Simulation summary

crystal	symmetry	case	theory	calculated direct band gap [eV]
monoclinic Ge6Se2Te3S	C2, #5	-	TASK	0.467
tetragonal Ba2Mg2P2O	I4/mmm, #139	-	DD-r²SCANH	1.368
rhombohedral Mg2Zn5STe6	R3m, #160	-	LC-ωPBE+SOC	5.746
orthorhombic K2Li2SnTe4	Fmm2, #42	(001) plane strained biaxially by +3.6%	r²SCAN	1.628